Computed values

- GaAs(110), with one OH on each top Ga and one H on each top As, etch step *AsH + HBr(g) → Br (on 1 Ga) + *AsH-H (HBr splitting its H-Br bond), 1.35 nm² cell: r2SCAN+rVV10 (remark: the surface is metastable, as it has a lower form) bond distance of the new As–H bond in the final state 1.50 Å